Calculated properties

[r2SCAN+rVV10] propane adsorbed on hydroxylated α-Al2O3(0001), with 15.3 bridging OH per nm², molecular adsorbate, areal density 0.73 nm⁻²: surface preparation energy (distortion to the adsorption geometry) = 0.00 eV, deformation energy of the adsorbate = 0.00 eV, interaction energy of the deformed adsorbate and surface = -0.34 eV, non-local dispersion part of the adsorption energy = -0.21 eV
[HSE06 on r2SCAN geometries] amorphous InGaZnO4 (cooled at 270 K/ps), Zn atom (bonded to 4 O at 1.94 to 2.03 Å), defect-free, quenched sample 7 (remark: such values missed their lab check; a learned potential made the glass): zinc-67 quadrupolar coupling C_Q = 27.4 MHz
[transition-state theory on r2SCAN+rVV10] β-Si3N4(0001) with 6.0 Si-H and 6.0 NH per nm², reaction Si-H* + RuO4 → Si-(RuO4·H)*, 1.50 nm² cell, gas at 10 Pa (remark: this method missed its lab check on sticking probabilities): log10 k_r (reverse reaction, k_r in s⁻¹) at 250 °C = -16.4, log10 of the reaction probability at 250 °C = -1.7
[DFT (PBEsol)] GaAs [F-43m], under a constant hydrostatic tension of 2 GPa, in tension along [111], other stresses relaxed, stress and strain counted from the hydrostatic state (remark: not checked against measurements): tensile σ_ideal (first true-stress peak) = 10.5 GPa, nominal tensile strain at the stress maximum = 15 %
[transition-state theory on rev-vdW-DF2//r2SCAN+rVV10] amorphous SiO₂ with a methylated surface, used as a model of SiOCH, having 2.8 Si-CH₃ and 1.4 OH per square nanometer, tricarbonyl(2,3-dimethylbutadiene)ruthenium adsorbed on a full inhibitor layer of acetic acid (bound by AcOH + OH* → C2H3O2* + H2O; 0.7 per nm²), at a gas pressure of 10 Pa, in a 1.45 nm² simulation cell (remark: not checked against measurements; one patch of a glass that a learned potential made; the slab may have a lower form; with estimated vibrations): log10 of the equilibrium site occupancy (fraction of sites) by the intact molecule at 250 °C, neglecting reactions = -10.4
[optB88-vdW//rev-vdW-DF2] elementary step SiH₃OC(CH₃)(CHC(CH₃)(O))(ads) → acac(ads) + SiH₃(ads) on the Ir(111) surface, acac: acetylacetonate (remark: the same calculation in rev-vdW-DF2 missed its lab check; a lower, chelated state may have been missed; the path may rise further; the barrier may be far too high, as the path may not begin at the reactant's lowest pose; it probably has a faster way to split; only an estimate, as no saddle converged; further bonds break past the saddle): E_TS − E_IS, with the adsorbed reactant as initial state = 0.56 eV
[HSE06 (partly with r2SCAN force constants) + T-matrix and Boltzmann transport] zinc blende BN, As in an interstitial position, charge state -1, free-carrier scattering neglected, defect concentration 1 × 10²⁰ cm⁻³ (remark: the same calculation in r2SCAN missed its lab check on dopants that give free carriers; the defect's scattering is probably a little low; from a small supercell, whose images affect the defect strongly): lattice thermal conductivity (LTC) at T = 200 K = 434 W m⁻¹ K⁻¹, lattice thermal conductivity (LTC) at T = 400 K = 232 W m⁻¹ K⁻¹, lattice thermal conductivity (LTC) at T = 600 K = 204 W m⁻¹ K⁻¹
[ωB97X-D3(BJ)] gas-phase reactant complex for Mo(CO)₅ + Si(OH)(NH₂)₃ → MoH(OSi(NH₂)₃)(CO)₅, singlet; second reactant: a molecular model of a silanol on nitride; surface modeled: silicon nitride: d(H–O) for the bond broken by the reaction = 0.96 Å, Mayer bond index of the H-O bond that the reaction cleaves = 0.92, Mo–H distance (bond formed in the reaction) = 3.24 Å, Mo-H Mayer bond order (bond formed by the reaction) = 0.00, Mo–O distance (bond formed in the reaction) = 3.74 Å, Mo-O Mayer bond order (bond formed by the reaction) = 0.00
[HSE06-D3//r2SCAN+rVV10] Ti(OiPr)4 adsorbed on fluorinated β-Ga2O3(010), with 2.9 terminal F and 8.7 bridging F per nm², coverage 0.49 per nm², intact (remark: not checked against measurements; the surface is metastable, as it has a lower form): adsorption energy, defined as E(adsorbate/surface) − E(surface) − E(free adsorbate) = -3.16 eV
[HSE06 hybrid DFT] LiRh₃ [Imm2, orthorhombic], r2SCAN-relaxed structure, a < c < b: specific Sharvin conductance, (111) plane = 1.30 ×10¹⁵ S/m²
[LAK on r2SCAN geometries] a-InZnO (In:Zn = 1:3), O atom (bonded to 4 Zn; 3.12 Å from the defect) at an O vacancy holding one H (charge -1; as H on metal; the missing O was bonded to 1 In and 3 Zn; nearest metals Zn at 1.5 Å, Zn at 1.8 Å, In at 2.0 Å, Zn at 2.5 Å and Zn at 3.1 Å) (remark: such values missed their lab check; a learned potential made the glass; it may ionize in a larger cell; metals trap two of the electrons, and in HSE06 such forms are almost never as stable as charge +1): ¹⁷O quadrupolar coupling constant C_Q = -1.84 MHz
[HSE06 hybrid DFT] Si dangling bond back-bonded to three C atoms near the interface of SiO₂ on the polar (0001) and (000-1) faces of 4H-SiC, 0.8 Å into the 4H-SiC from interface 1, the Si face, (0001), of 4H-SiC against SiO2, total charge 0, reaction: Si• + HF → Si-F + H (remark: one path at one site in one model; the released atom ends up bonded, not free; more than one step, with one saddle converged; not checked against measurements): TS energy referenced to the separated reactants, neutral dangling bond and gas-phase HF = 1.06 eV
[r2SCAN with half a core hole] amorphous indium gallium zinc oxide with an atomic ratio of In:Ga:Zn = 4:2:3, O atom (neighbours Ga at 1.84 Å (which has 4 O), Ga at 1.84 Å (4 O), Zn at 1.99 Å (4 O)), quenched, defect-free, sample ID 3, 1 eV broadening applied, energy calibrant: measured ZnO peak (remark: not checked against measurements; a learned potential made the glass): O K-edge XAS cross section at the maximum of the sole peak = 1.33 Mb
[r2SCAN+rVV10] Pca2_1 Hf₀.₅Zr₀.₅O₂ (101) slab in vacuum (8 cation layers), [001] polar axis, alternating Hf/Zr cation planes, F⁻ adsorption on the positive face and F-for-O substitution on the negative face, 1 of each per 74 Å² (1×2) cell (remark: not checked against measurements; the k-mesh can miss a band edge): ionization energy I at the face with positive polarization charge = 6.45 eV, ionization potential of the negatively polarized surface = 7.00 eV, electron affinity (positive polarization face) = 2.95 eV, electron affinity (negative polarization face) = 3.49 eV, theoretical energy band gap (counting any surface states) = 3.50 eV
[r2SCAN ΔSCF on r2SCAN+rVV10 geometries] silicon (100) surface in the 2×1 reconstruction with one fluorine atom bonded to each dimer atom, B atom (in BCl2; bonded to 2 Cl, and to F of the surface) of reacted BCl3 (split into BCl2F (with F from the slab, with no bond to the surface) and Cl (on Si)), 0.85 nm⁻² coverage (remark: not checked against measurements; other products may be lower; less sure, as electrons probably drifted into a level that the hole pulls down): B 1s CLS relative to B coordinated to 3 Cl in an isolated BCl₃ molecule = -0.04 eV, screening contribution to the B 1s binding energy shift with respect to B bound to 3 Cl atoms in gaseous BCl₃ = -0.52 eV
[r2SCAN+rVV10] 5-atom W cluster on the Ru(0001) surface, lowest-energy non-flat-lying structure: shortest W-W distance in the cluster = 2.48 Å, shortest distance to a surface Ru atom = 2.43 Å, sum of the Bader charges of the cluster atoms = 1.61 e, net Hirshfeld spin moment of the cluster = 0.0 μB, cluster/support interaction energy with the isolated cluster kept at its adsorbed geometry (positive for attraction) = 18.23 eV